DFT results

a calculation of effective masses (r2SCAN on HSE06's structure, without spin-orbit coupling) predicts that NaYMo2O8 (I-4) has an energy separation between the VBM and the opposite-spin valence band edge of 0.00 eV. a calculation of effective masses (r2SCAN on HSE06's structure, without spin-orbit coupling) gives strontium bismuth tantalum oxide (Sr2BiTaO6) (P-1, No. 2) an energy separation between the VBM and the opposite-spin valence band edge of 0.00 eV. a calculation of effective masses (r2SCAN on HSE06's structure, without spin-orbit coupling) gives Ruddlesden-Popper Ba2SnO4 (I4/mmm) an energy separation between the VBM and the opposite-spin valence band edge of 0.00 eV. a calculation of effective masses (r2SCAN on HSE06+D3's structure, without spin-orbit coupling) predicts that lanthanum mercury iodide (LaHgI5) (C2/m, No. 12) has an energy separation between the VBM and the opposite-spin valence band edge of 0.00 eV.